{"formula": "ThCd2Pb", "sg": "P4/mmm", "xc": "r2SCAN", "enthalpy of formation [eV atom⁻¹]": -0.27}
{"formula": "MgIn₂Sn", "sg": "Cmmm", "xc": "r2SCAN", "enthalpy of formation [eV atom⁻¹]": -0.01}
{"formula": "Ca₂AlSi", "sg": "P2₁/m", "xc": "r2SCAN", "enthalpy of formation [eV atom⁻¹]": -0.46}
{"formula": "FrCu₂ICl₂", "sg": "P2₁/m", "xc": "r²SCAN+rVV10", "enthalpy of formation [eV atom⁻¹]": -1.06}